First-principles data

At the PBEsol level, InAl<sub>2</sub>As<sub>3</sub> [No. 156] (lattice fixed to that of InAl<sub>2</sub>Sb<sub>3</sub>) shows a mean distance to the nearest neighbour of 2.674 Å and a mean distance from the As site to its 4 nearest neighbours of 2.713 Å.

According to SevenNet-l3i5 (machine-learned potential), Au<sub>3</sub>Ag<sub>5</sub> [No. 6] (under uniaxial strain of +1% in the [100] direction) has an energy relative to the unstrained cell of 0.345 meV/atom and a uniaxial stress, positive in tension of 0.607 GPa.

According to PBEsol, Hg<sub>3</sub>SeTe<sub>2</sub> [No. 20] has a volume of 32.6 Å³ per atom.

According to r²SCAN, PdNi<sub>2</sub> [No. 71] has a net magnetic moment of 0.64 μB per atom.